{"formula": "TiGeO4", "sg": "#113", "xc": "DD-r²SCANH with spin-orbit coupling", "DD-r²SCANH direct–fundamental gap difference Eg,dir − Eg [eV]": 0.00}
{"formula": "Zn3(AsO4)(BO3)", "sg": "#33", "xc": "DD-r²SCANH with spin-orbit coupling", "DD-r²SCANH direct–fundamental gap difference Eg,dir − Eg [eV]": 0.22}
{"formula": "InAl3As4", "sg": "#215", "xc": "DD-r²SCANH with spin-orbit coupling", "DD-r²SCANH direct–fundamental gap difference Eg,dir − Eg [eV]": 0.02}
{"formula": "Nd2O2(O2)", "sg": "#12", "xc": "DD-r²SCANH", "remark": "4f levels left out", "DD-r²SCANH direct–fundamental gap difference Eg,dir − Eg [eV]": 0.21}